DFT results

Task: estimate the DFT (PBEsol) result for CsCl-type CoSi in Pm-3m.
Answer: unit-cell edge length a 2.761 angstrom, density ρ 6.862 g/cm³, mean nearest-neighbour (NN) spacing 2.392 angstrom and minimum interatomic distance 2.392 angstrom
Experiment gives CoSi (B20, P213) a density of 6.5 g/cm³.